DFT results

crystal & symmetry & theory & result \\
\hline
Sc$_{6}$InGa$_{2}$S$_{3}$ & C2/m, no. 12 & r2SCAN+SOC & density of states within about 0.4 eV of the Fermi level 0.418 states/eV per atom \\
LaNi$_{2}$As$_{2}$ & P-3m1, no. 164 & DFT-r2SCAN & resistivity times mean free path, ρλ (along c) 15.27 10⁻¹⁶ Ω m² \\